First-principles data

formula & space group & theory & mean linear thermal expansion at 300 K by r2SCAN+U [10⁻⁶/K] & mean linear thermal expansion from 300 to 1000 K by r2SCAN+U [10⁻⁶/K] & mean Grüneisen parameter at 300 K by r2SCAN+U & thermal pressure coefficient at 300 K by r2SCAN+U [MPa/K] \\
\hline
popovite (Cu$_5$O$_2$(AsO$_4$)$_2$) & - & r²SCAN+U, quasi-harmonic to first order & 10.5 & 11.7 & 0.82 & 2.20 \\
Ni$_2$Mn$_3$O$_8$ & C2/m & r²SCAN+U, quasi-harmonic to first order & 6.4 & 8.2 & 0.936 & 2.76 \\
Cu$_{11}$V$_6$O$_{26}$ & P$\bar{1}$ & r²SCAN+U, quasi-harmonic to first order & 9.4 & 10.6 & 0.71 & 1.92 \\
Sr$_2$GdMoO$_6$ & P2$_1$/c & r²SCAN+U, quasi-harmonic to first order & 7.1 & 8.1 & 1.23 & 2.98 \\